DFT results

[r²SCAN] sapphire (Al2O3), H_i-Zr_Al complex, charge -1, C3 symmetry, local vibrational mode: the highest of 2, mainly a stretch of Zr-H: mode kinetic energy fraction on the defect H = 0.99, inclination to the c axis of the motion of the hydrogen atom in the defect = 2 °